## the reaction Ti(N(CH3)2)4* → Ti(CH3NCH2)(N(CH3)2)3* + H* on Si-terminated C49-TiSi2(021) (axes a < c < b)
RPBE//rev-vdW-DF2 results
remark: this method puts whole depositions too far uphill
surface reaction energy ΔE, each adsorbate in its own cell: -0.40 eV

## hydroxylated monoclinic ZrO2(-111), with 4.5 bridging OH per nm², reaction O-H* + MoO2Cl2 → O-MoO2Cl* + HCl at a full inhibitor layer of butylphosphonic acid (bound by BuPO3H2 + OH* → PC4H10O3* + H2O; 4.5 per nm²), less one molecule per cell,, 1.33 nm² cell
r2SCAN+rVV10 results
remark: not checked against measurements; the reference layer relaxed to a lower form
reaction energy including product desorption, relative to the separated reactants: 0.36 eV

## Si-CH<sub>3</sub>-terminated amorphous SiO<sub>2</sub> (4.1 groups per nm²), reaction Ru(tmm)(CO)3 → Ru(tmm)(CO)2* + CO (Ru(tmm)(CO)3 = tricarbonyl(trimethylenemethane)ruthenium), cell footprint 1.45 nm²
ωB97M-V//r2SCAN+rVV10 results
remark: not checked against measurements; may include the release of crowding strain; one patch of a glass that a learned potential made; the slab may have a lower form
reaction energy to the adsorbed products, relative to the separated reactants: 0.61 eV
reaction energy including product desorption, relative to the separated reactants: 0.83 eV
energy cost of desorbing the volatile by-product: 0.23 eV

## W(110) with 0.9 F per nm² on its terrace, etch step *W + *F → WF(g) (the W is an adatom, and takes F from the terrace), 1.13 nm² cell
RPBE//r2SCAN+rVV10 results
remark: not checked against measurements; the open-shell product is less sure
ΔE to the separated products: 5.63 eV
product desorption energy, starting from its lowest-energy adsorption mode found: 6.53 eV